| compound | system | method | ¹⁴N A-tensor eigenvalue of smallest magnitude [MHz] | nitrogen-14 hyperfine interaction tensor eigenvalue with the middle absolute value [MHz] | ¹⁴N hyperfine A-tensor eigenvalue with the largest absolute value [MHz] | core-polarization contribution to the ¹⁴N isotropic hyperfine coupling constant [MHz] |
|---|---|---|---|---|---|---|
| AlN | Al-site Ca (CaAl), charge +1, spin 1, about Cs symmetry, nucleus: N with 4 Al at 1.85 to 1.90 Å, 2.82 Å from the atom with the most spin, mean of 2 alike | HSE | 0.00 | -0.04 | 4.88 | -1.56 |